Within r²SCAN, 7.6×10²⁰ cm⁻³ Ti-doped SiC (polytype 3C, F-43m, Si-site dopant fraction 1.56%) (periodic array of neutral dopants, at the undoped r2SCAN lattice, no spin-orbit coupling) (remark: not checked against measurements) is found to have a mean energy of the Ti d level in the conduction band (above the valence band edge) of 3.09 eV, a bottom of the Ti d level in the conduction band (above the valence band edge) of 2.55 eV, a top of the Ti d level in the conduction band (above the valence band edge) of 4.30 eV, a filling of the Ti d level in the conduction band of 0.0 % and a share on Ti of the Ti d level in the conduction band of 53 %.